Simulation summary

cobalt [P6<sub>3</sub>/mmc, #194], (0001) cleavage through a layer of substitutional Be on Co sites, Be coverage 4.78 atoms nm⁻² or 1 per 4 primitive 1×1 cells, no net cell charge, cleavage through a 1.98 Å interlayer gap | r²SCAN on rescaled PBEsol geometries (remark: not checked against measurements) | W<sub>sep</sub>(with Be) − W<sub>sep</sub>(pure) per Be atom for rigid cleavage: -0.19 eV | ideal cleavage strength (rigid separation, estimated at the opening where the PBEsol stress peaks): 33.5 GPa | relative change in peak traction with respect to the pure crystal, estimated at the PBEsol peak opening: -3.5 %